DFT results

InSbO4 (I-4); r2SCAN meta-GGA (remark: doubtful: it relaxed to a cell whose proportions differ from the given one's by over 8%); enthalpy of formation -1.35 eV per atom
orthorhombic BGa2P3 (No. 36), -1.5% uniaxial strain parallel to [010]; r2SCAN meta-GGA; lowest zone-centre optic mode frequency (negative when imaginary) 104.0 1/cm; average electronic part of the relative permittivity 9.732; isotropically averaged refractive index n(λ → ∞) 3.119
Sc2Zr2CoNiZn2 (I4mm); PET-OMat-S (machine-learned potential); mean atomic volume 17.3 Å^3/atom
trigonal B2Hf3S2Zr (No. 156); WC (remark: doubtful: it includes the strain energy of another functional's geometry); enthalpy of formation -1.27 eV per atom
HfTi2GeC4 (P3m1), on the lattice of HfTi2SiC4; HSE06 hybrid DFT; computed energy gap 1.36 eV
trigonal HfS6TiZr (No. 149); HSE06+D3(BJ); computed energy gap 1.07 eV
orthorhombic B2NP (No. 26); PET-OMAD-S (machine-learned potential); enthalpy of formation -0.46 eV per atom
monoclinic CdHgSe3Zn (No. 8); r2SCAN meta-GGA; lowest zone-centre optic mode frequency (negative when imaginary) 27.88 1/cm; average lattice thermal conductivity at 300 K 1.635 W/m·K; average lattice thermal conductivity of the isotopically pure crystal at 300 K 1.644 W/m·K
tetragonal As4Hg2SiSn (No. 82), biaxially strained by +2% in the (001) plane; GGA-PBEsol; strain energy 4.468 meV atom⁻¹; mean in-plane normal stress in the tension-positive convention 1.349 GPa
Cd3GeN (Pm-3m); WC; enthalpy of formation 0.41 eV per atom
bronze-phase O2Ti, +0.5% uniaxial strain parallel to [010]; SCAN0; computed energy gap 5.43 eV [measured: O2Ti (O2Ti (B), C2/m): band gap 3.0 eV (n-type)]
monoclinic Pt5Rh (No. 12), +3.6% uniaxial strain parallel to [100]; HSE06 hybrid DFT; mean atomic volume 14.9 Å^3/atom